Simulation summary

At the transition-state theory on rev-vdW-DF2//r²SCAN+rVV10 level, tricarbonyl(trimethylenemethane)ruthenium adsorbed on a full inhibitor layer of butyl(dimethylamino)dimethylsilane (bound by SiMe2(nBu)(NMe2) + H* → SiC6H15* + C2H7N; 2.1 per nm²), less one molecule per cell, on a-SiO2 with a surface OH coverage of 4.1 per nm² (1.45 nm² surface unit cell) (remark: not checked against measurements; one patch of a glass that a learned potential made; the slab has a lower form; with estimated vibrations) shows a log10 of the rate constant of molecular desorption in s⁻¹ (150 °C) of 12.1.
According to transition-state theory on rev-vdW-DF2//r²SCAN+rVV10, tricarbonyl(trimethylenemethane)ruthenium adsorbed on a full inhibitor layer of 1-octanethiol (bound by OctSH → C8H17S* + ½ H2; 6.1 per nm²), less one molecule per cell, on clean Cu(111) surface (1.48 nm² surface unit cell) (remark: not checked against measurements; with estimated vibrations) has a log10 of the rate constant of molecular desorption in s⁻¹ (150 °C) of 12.9.
According to transition-state theory on optB88-vdW//r²SCAN+rVV10, (cyclopentadienyl)tris(dimethylamido)hafnium adsorbed on a full inhibitor layer of pivalic acid (bound by tBuCOOH + OH* → C5H9O2* + H2O; 3.3 per nm²) on amorphous HfO2 with 6.7 OH per nm² (1.19 nm² cell) (remark: not checked against measurements; one patch of a glass that a learned potential made; with estimated vibrations) has a log10 of the rate constant of molecular desorption in s⁻¹ (150 °C) of 9.3, a log10 of the rate constant of molecular desorption in s⁻¹ (250 °C) of 11.2 and a log10 of the rate constant of molecular desorption in s⁻¹ (350 °C) of 12.4.
At the transition-state theory on optB88-vdW//r²SCAN+rVV10 level, tetrakis(ethylmethylamido)hafnium adsorbed on a full inhibitor layer of butylphosphonic acid (bound by BuPO3H2 → PC4H10O3* + ½ H2; 5.7 per nm²), less one molecule per cell, on clean Ru(0001) surface (1.57 nm² surface unit cell) (remark: not checked against measurements; the reference layer relaxed to a lower form; with estimated vibrations) shows a log10 of the rate constant of molecular desorption in s⁻¹ (150 °C) of 10.5 and a log10 of the rate constant of molecular desorption in s⁻¹ (250 °C) of 12.4.
According to transition-state theory on rev-vdW-DF2//r²SCAN+rVV10, methylsilane adsorbed on a-Si3N4 with 4.3 NH2/nm² and 4.3 NH/nm² (1.16 nm² surface unit cell) (remark: not checked against measurements; one patch of a glass that a learned potential made; the slab has a lower form) has a log10 of the rate constant of molecular desorption in s⁻¹ (150 °C) of 12.8.